Computed values

With r2SCAN on HSE06 geometries, we obtain for a Mn-for-Al substitution in alpha-aluminum(III) oxide (space group R3̄c) (charge +1, spin 3/2, about C3 symmetry, nucleus: Mn with 6 O at 1.87 to 1.92 Å, part of the defect and with the most spin) (remark: not checked against measurements) a C_Q(⁵⁵Mn) of 2.42 MHz. With RPBE//r2SCAN+rVV10, we obtain for the reaction In(CH3)2* → InCH3* + CH3* (decomposition of an adsorbed fragment; the group's CH3 moves to a surface Ga atom that is three or more bonds from its site, and its In atom bonds to a surface As atom that is two bonds from its site) at two bonded surface atoms (Ga-CH3 and As-In(CH3)2) on GaAs (110) surface, otherwise clean (1.35 nm² surface cell) (remark: not checked against measurements; the surface rearranged as it relaxed) an E_rxn to the product, at the best site located of -0.20 eV. With LAK on r2SCAN geometries, we obtain for an O atom (bonded to 1 Ga and 2 Zn; to 2 Ga and 2 Zn without the defect; 2.06 Å from the defect) at an O vacancy holding one H (charge +1; as H on metal; the missing O was bonded to 1 Ga and 3 Zn; nearest metals Ga at 1.8 Å, Zn at 2.3 Å, Zn at 2.4 Å, Zn at 2.5 Å and Zn at 3.6 Å) in amorphous Ga-Zn oxide (Ga:Zn = 1:2) (remark: such values missed their lab check; a learned potential made the glass) an oxygen-17 quadrupolar coupling C_Q of 4.95 MHz. With LAK on r2SCAN geometries, we obtain for an O atom (bonded to 2 In and 2 Zn at 1.94 to 2.35 Å) in amorphous InGaZnO_x (In/Ga/Zn molar ratio 2/3/1) (melt-quench model no. 4, without defects) (remark: such values missed their lab check; a learned potential made the glass) an oxygen-17 quadrupolar coupling C_Q of -2.96 MHz. Calculations on the complex formed by a Ga-for-Zr substitution and a Ga-for-Zr substitution in baddeleyite (zirconium(IV) oxide) (charge -1, spin 1/2, about C1 symmetry, nucleus: O with 4 Zr at 2.15 to 2.29 Å, 2.85 Å from the atom with the most spin) with r2SCAN on HSE06 geometries (remark: this charge is never the stable one) yield a ¹⁷O C_Q of 0.65 MHz and a ∫(ρ↑ − ρ↓) dV over the atom's Voronoi cell of 0.016 electrons. With HSE06 hybrid DFT, we obtain for Cd on Ti's site in tetragonal SrTiO3 (space group I4/mcm) (net spin 0 μB at charge 0 and 1 μB at charge -1) (remark: one charge is never the lowest (negative U); one vibration describes it poorly; depends on the cell's size; may include a distortion of the host itself; such barriers missed their lab check, and real ones can be far lower) a ΔE_b for electron capture, q = 0 (classical, from potential energy curves along the configuration coordinate) of 0.25 eV. Calculations on the reaction H2O* → OH* + H* on Ru(10-15) precovered with 5.9 C2H5 per nm² (1.35 nm² cell) with optB88-vdW//rev-vdW-DF2 (remark: the same calculation in rev-vdW-DF2 missed its lab check on clean surfaces' barriers; the layer rearranges into a lower form than its reference; the layer has a lower arrangement that the search missed; the search may have missed a lower arrangement of the layer) yield an activation barrier for the back reaction starting from separately adsorbed products of 1.38 eV. Calculations on an O atom (bonded to 2 In and 1 Ga; 2.08 Å from the defect) at interstitial H (charge -1; as a hydroxyl; nearest metals In at 2.8 Å, In at 2.8 Å, In at 3.0 Å, In at 3.0 Å and In at 3.2 Å) in amorphous In-Ga oxide (In:Ga = 2:1) with LAK on r2SCAN geometries (remark: such values missed their lab check; a learned potential made the glass; metals trap two of the electrons, and in HSE06 such forms are almost never as stable as charge +1; includes a lasting rearrangement of the glass) yield an oxygen-17 quadrupolar coupling C_Q of 2.67 MHz. With r2SCAN with semicore states, we obtain for a Ga atom (bonded to 4 O at 1.81 to 1.95 Å) in amorphous InGaZnO_x (In/Ga/Zn molar ratio 3/1/1) (melt-quench model no. 6, without defects) (remark: such values missed their lab check; a learned potential made the glass) a NQCC C_Q for Ga-71 of 24.8 MHz. With r2SCAN meta-GGA, we obtain for N on O's site in amorphous In-Zn oxide (In:Zn = 5:1) (at an O site originally bonded to In at 2.05 Å, In at 2.09 Å, In at 2.09 Å, Fermi level at the conduction band minimum, against ½N2 and ½O2) (remark: a learned potential made the glass; not checked against measurements, and a related check on crystals missed; one site in one model; may include the glass's own relaxation; includes a lasting rearrangement of the glass) a defect formation energy, q = -1 of 4.07 eV. With r2SCAN meta-GGA, we obtain for Mg substituting for Al at the Σ5 (310)[001] symmetric tilt grain boundary in CsCl-type RhAl (one solute atom per 0.84 nm²) (remark: not checked against measurements) a ΔW_sep per solute atom (Rice-Wang), as-cleaved solute site, negative for embrittlement of 0.05 eV, a solute-induced change in work of separation, without solute migration to a more stable surface site of 0.01 J/m2 and an E_seg^FS (substitutional in bulk RhAl → as-cleaved surface site, negative = bound) of -0.02 eV. Calculations on gaseous MoCpMe (name: (cyclopentadienyl)(methyl)molybdenum) with binary-encounter-Bethe (BEB) theory on G0W0 levels//ωB97X-D3(BJ) (remark: not checked against measurements) yield a maximum total electron-impact ionization cross section of 23.2 Å² and an incident electron energy at maximum ionization cross section of 66 eV. Calculations on the reactant complex of the gas-phase abstraction TaH3Cp2 + O → TaH2Cp2 + OH (spin triplet) with r2SCAN-D4//ωB97X-D3(BJ) (remark: not checked against measurements; strong spin-orbit coupling is left out) yield an enthalpy change from the free reactants at 298 K of -78.2 kJ/mol. With optB88-vdW//rev-vdW-DF2, we obtain for the reaction SiHCl3* → SiCl3* + H* on Si-terminated tetragonal MoSi2(112) precovered with 4.0 N(CH3)2 per nm² (1.24 nm² cell) (remark: the same calculation in rev-vdW-DF2 missed its lab check on clean surfaces' barriers; the barrier may be too low, as DFT didn't follow the whole path) an E_a from the adsorbed reactant of 0.95 eV and an E_TS relative to the gas-phase reactant of 0.51 eV. Calculations on a Cl atom (bonded to Mo; Cl-Mo 2.31 Å) of intact adsorbed MoO2Cl2 on NH₂/H-terminated AlN(101̄0) (one NH₂ on each top-layer Al, one H on each top-layer N) (θ = 1.08 nm⁻²) with HSE06 ΔSCF on r2SCAN+rVV10 geometries (remark: not checked against measurements) yield a Cl 2p3/2 binding energy shift relative to Cl bonded to Mo in gas-phase MoO₂Cl₂ of -3.91 eV. With harmonic transition-state theory on rev-vdW-DF2, we obtain for the reaction HfI4* + Si* → HfI3* + SiI* on Si-terminated HfSi(210) (axes b < c < a) (remark: this method missed its lab check on barriers) a log10 k_fwd (s⁻¹ per site, unit coverages) at 200 °C of 7.0, a log10 k_fwd (s⁻¹ per site, unit coverages) at 300 °C of 7.9, a log10 k_fwd (s⁻¹ per site, unit coverages) at 400 °C of 8.6 and a base-10 logarithm of the per-site reverse rate constant in s⁻¹ at 300 °C and unit coverages of 11.4.